First-principles data

Task: estimate the HSEsol result for Li6InSn8Br24 (C2).
Answer: heat of formation -1.03 eV/atom

Q: What does r2SCAN give for RbHf3TiN5 (rubidium hafnium titanium nitride) (R3m, no. 160)?
A: The shear elastic modulus is 107 GPa and the tensile modulus is 268 GPa.

Q: What does r2SCANh give for Mg15NiSn16P32 (magnesium nickel tin phosphide) (P-4, no. 81)?
A: The heat of formation is -0.39 eV/atom.

Task: estimate the HSE06 result for Lu3TaV7SiO24 (P1, no. 1).
Answer: computed minimum direct band gap 2.53 eV, theoretical density 5.81 g/cc and ΔE vs. competing phases 117 meV atom⁻¹

Q: What does HSE06 give for Ge3Sb4O12 (I-43d, no. 220)?
A: The magnetic moment per atom is 0.00 Bohr magnetons per atom.

Q: What does r2SCAN give for RbTlCuNbOTe3 (P21/c, no. 14)?
A: The theoretical density is 5.33 g/cc, the ΔE vs. competing phases is 61 meV atom⁻¹ and the atomization energy per atom is 3.82 eV/atom.

Task: estimate the HSE06 result for CeTbSe3 (cerium terbium selenide) (Pnma, no. 62) (remark: 4f levels left out).
Answer: computed minimum direct band gap 1.06 eV

Q: What does r2SCAN give for a neutral O vacancy in Mg2Ni3O6 (C2/m)?
A: The vacancy formation energy of the most electronegative element is 2.94 eV and the net moment change per monovacancy (ΔM_vac) is 0.00 μ_B.

Q: What does HSE06 give for Ba11BiCu6W6O36 (P1, no. 1)?
A: The heat of formation is -2.23 eV/atom.

Task: estimate the r2SCAN+rVV10 result for Hg3As4O12I2 (P-1, no. 2).
Answer: theoretical density 6.75 g/cc, ΔE vs. competing phases 17 meV atom⁻¹ and atomization energy per atom 3.49 eV/atom

Q: What does r2SCAN give for ordered In0.5Al0.5F2 (Cmcm, no. 63)?
A: The V/N is 15.0 Å3/atom.

Q: What does HSE06 give for CaTa2O4 (calcium tantalum oxide) (Pbcm, no. 57)?
A: The heat of formation is -2.76 eV/atom.